## Rh (Fm-3m, No. 225), atomic chlorine adsorbed on the (111) surface, Cl in a mid-terrace hcp site on unreconstructed vicinal (332), coordinated to 3 terrace Rh, close-packed B-type steps (triangular microfacet), terrace width 12.3 Å, one Cl per 8.0 Å of step
RPBE on rescaled PBEsol geometries results
remark: not checked against measurements
energy relative to its best terrace site: 0.10 eV

## Co (Fm-3m, No. 225), atomic hydrogen adsorbed on the (111) surface, (332) stepped surface, unreconstructed, close-packed B-type step with triangular microfacet, terrace width 11.3 Å, H in the step hcp site, 7.3 Å of step per H, coordination 2 terrace Co + 1 step-edge Co
r²SCAN+rVV10 on rescaled PBEsol geometries results
remark: not checked against measurements
energy relative to its best terrace site: 0.07 eV

## Cu (Fm-3m, No. 225), atomic phosphorus adsorbed on the (100) surface, unreconstructed vicinal (9 -1 1) surface, steps along [011], 11.4 Å terraces, one P per 7.6 Å of step, P at the step bonded to 2 step-foot, 2 terrace and 1 step-edge Cu
RPBE on rescaled PBEsol geometries results
remark: not checked against measurements
energy relative to its best terrace site: -0.02 eV

## W (Im-3m, No. 229), atomic fluorine adsorbed on the (110) surface, unreconstructed vicinal (5 4 -1) surface, steps along [1-11], terrace width 11.6 Å, one F per 8.2 Å of step length, F at a mid-terrace site coordinated to 3 terrace W
RPBE on rescaled PBEsol geometries results
remark: not checked against measurements
energy relative to its best terrace site: 0.23 eV

## TiN (Fm-3m, No. 225), atomic copper adsorbed on the (100) surface, unreconstructed vicinal (501) surface, steps along [010], terrace width 10.5 Å, one Cu per 8.4 Å of step length, Cu at a mid-terrace site coordinated to 2 terrace Ti
r²SCAN+rVV10 on rescaled PBEsol geometries results
remark: not checked against measurements
energy relative to its best terrace site: 0.00 eV